DFT results

* the aqueous oxidation of the Si-H bond of Si(OSiH3)3-H (a cluster model of silicon's native oxide) by H2O2 with F⁻, 3 further explicit waters, etchant at 1 mol/L, its parts already together, multistep oxidation: ωB97M-V/C-PCM//B3LYP-D4 (remark: this method missed its lab check; the change with temperature is unreliable; probably too high, as this functional overestimates saddles with a long O-O bond) log10 k (Eyring, per bond, k in s⁻¹, 80 °C, 1 M preassociated etchant) -5.2